rev-vdW-DF2 gives Rh(CF3C(O)CC(CF3)O)(CO)2 adsorbed on Rh(111) a nearest-neighbour distance from adsorbate Rh to surface Rh of 2.52 Å, a minimum bond length from adsorbed-species carbon to surface rhodium of 1.94 Å, a minimum bond length from adsorbed-species oxygen to surface rhodium of 2.02 Å, an intramolecular Rh–C bond length of the adsorbed species of 2.02 Å, a longest C–O bond in the adsorbed species of 1.33 Å and an intramolecular Rh–O bond length of the adsorbed species of 2.01 Å.